Calculated properties

- AlGa2Pd2 (space group P-3m1, No. 164): PET-OMat-S (machine-learned potential) elastic constant C44 31.24 GPa, Poisson's ratio (Hill average) 0.343, longitudinal speed of sound in a polycrystal 4.582 km/s, transverse speed of sound in a polycrystal 2.240 km/s, elastic Debye temperature 293.2 K
- Ge3C (space group R3m, No. 160): PET-OMat-S (machine-learned potential) elastic constant C44 50.53 GPa, Poisson's ratio (Hill average) 0.259, Vickers hardness (empirical estimate) 7.076 GPa, longitudinal speed of sound in a polycrystal 5.159 km/s, transverse speed of sound in a polycrystal 2.942 km/s, elastic Debye temperature 374.0 K
- Ag3TaSSe3 (space group R3m), -0.75% biaxial strain in the (0001) plane: HLE17 theoretical band gap 1.9 eV
- SnTi2S6 (space group P-3m1, No. 164): rVV10 shear modulus (Hill average) 23.99 GPa, Young's modulus (Hill average) 60.06 GPa, elastic constant C11 133.1 GPa, elastic constant C12 31.86 GPa, elastic constant C13 13.67 GPa
- CdZnBe2Se4 (space group I-4, No. 82): DFT (PBEsol) theoretical smallest direct gap 2.151 eV
- Ag2LaMg (space group Fm-3m, No. 225): LAK volume 25 Å³/atom
- GaIn3P3As (space group Cm, No. 8), +1.2% (001) biaxial strain: DFT (LDA) (remark: doubtful: the gap is so narrow that the bands may be crossed or inverted) theoretical band gap 0.1 eV
- AgCaSeCl (space group R-3m, No. 166), +1.5% (0001) biaxial strain: optB88-vdW (remark: doubtful: it relaxed to a cell whose proportions differ from the given one's by over 8%) energy relative to the unstrained cell 1.409 meV/atom, mean in-plane stress, positive in tension 0.675 GPa
- KBiO2 (space group C2/c), +3% biaxial strain in the (010) plane, other dimensions held: DFT (r2SCAN) (remark: without LO-TO splitting) top optical phonon 535 cm-1
- BaSrPd2Ga2 (space group P-3m1): SCAN+rVV10 density of states within about 0.2 eV of the Fermi level 0.610 states/eV per atom
- AlCu2Ir (space group P2/m, No. 10): hybrid DFT (HSE06) (remark: doubtful: it includes the strain energy of another functional's geometry) energy of formation -0.4 eV/atom
- ZnAu2MgBa (space group F222, No. 22): vdW-DF density of states within about 0.4 eV of the Fermi level 0.452 states/eV per atom